When Zn at the Cu/TiN coincidence phase boundary with (111) planes facing each other and Ti-terminated TiN (areal solute density 1/0.66 nm⁻², commensurate 4:3 surface cells, θ = 30°, ε(TiN) = -2.4%, -2.4%) is calculated with PBEsol (remark: not checked against measurements; an idealized interface, with no sites tried inside the TiN), the solute binding energy at the most stable site relative to a substitutional site in bulk Cu, negative if bound is -0.07 eV. When Co at the Σ11 (113)[1-10] symmetric tilt grain boundary in fcc Cu (substituting on the most open Cu site, one solute atom per 0.85 nm²) is calculated with r2SCAN (remark: this method missed its lab check), the segregation energy relative to a substitutional site in bulk Cu (negative = favorable segregation) is 0.05 eV. When Ti at the Cu(111)/β-Si3N4(0001) coincidence interface (solute replacing Cu, d = 0.7 Å from the interface plane, solute density 1/0.50 nm⁻², coincidence cell 9:1, twist 0°, ε(Si3N4) = -0.3%, -0.3%) is calculated with r2SCAN (remark: not checked against measurements; an idealized interface, with no sites tried inside the Si3N4), the segregation energy relative to a substitutional site in bulk Cu (negative = favorable segregation) is -0.85 eV. When Bi at the Cu/α-Al2O3 coincidence phase boundary, (111) plane of Cu against the O-terminated (0001) plane of α-Al2O3 (most compressed Cu site, solute density 1/0.72 nm⁻², coincidence cell 13:4, twist 13.9°, ε(Al2O3) = -4.2%, -4.2%) is calculated with r2SCAN (remark: not checked against measurements; an idealized interface, with no sites tried inside the Al2O3; the host has moments that may be an artifact; the solute relaxes over 1 Å off that site), the segregation energy relative to a substitutional site in bulk Cu (negative = favorable segregation) is -1.69 eV. We ran RPBE on Sn at the Cu/SiO2 coincidence phase boundary, (111) plane of Cu against the O-terminated (0001) plane of α-quartz SiO2 (areal solute density 1/0.66 nm⁻², commensurate 4:1 surface cells, θ = 0°, ε(SiO2) = 2.8%, 2.8%) (remark: not checked against measurements; an idealized interface, with no sites tried inside the SiO2) and found that its solute binding energy at the most stable site relative to a substitutional site in bulk Cu, negative if bound is -0.48 eV. We ran r2SCAN on nickel at the coincidence-lattice interface of copper (111) with the nitrogen-terminated (0001) face of WC-type TaN (solute replacing Cu, d = 2.9 Å from the interface plane, solute density 1/0.66 nm⁻², coincidence cell 4:3, twist 30°, ε(TaN) = -0.6%, -0.6%) (remark: not checked against measurements; an idealized interface, with no sites tried inside the TaN) and found that its segregation energy relative to a substitutional site in bulk Cu (negative = favorable segregation) is 0.03 eV. We ran r2SCAN on Ru at the coincidence interface of Cu(111) with bcc Ta(110) (substituting on the most open Cu site, one solute atom per 0.78 nm², matched at 14:10 surface cells, rotated by 10.2°, Ta strained by 3.1% and -2.7%) (remark: not checked against measurements; an idealized interface, with no sites tried inside the Ta) and found that its segregation energy relative to a substitutional site in bulk Cu (negative = favorable segregation) is -1.23 eV. When In at the metal/ceramic-type coincidence boundary joining Cu(111) to the Si-terminated (111) face of 3C-SiC (most compressed Cu site, solute density 1/0.72 nm⁻², coincidence cell 13:9, twist 13.9°, ε(SiC) = -1.4%, -1.4%) is calculated with r2SCAN (remark: not checked against measurements; an idealized interface, with no sites tried inside the SiC), the segregation energy relative to a substitutional site in bulk Cu (negative = favorable segregation) is 0.02 eV.